Calculated properties

Ba2Cu7(AsO4)6 (P-1) | DFT (r2SCAN) | rate of change of the band gap with pressure: 14.3 meV/GPa | computed band gap volume deformation potential: -1.12 eV | computed hydrostatic deformation potential of the lowest direct gap (dE/d ln V): -2.06 eV | relative change in magnetic moment per unit volumetric strain, (dM/M)/(dV/V): 0.08 | bulk modulus B: 78.2 GPa
MgTi3Ir4 (R-3m) | DFT (r2SCAN) (remark: elastically unstable) | mass per unit volume: 13.1 g cm⁻³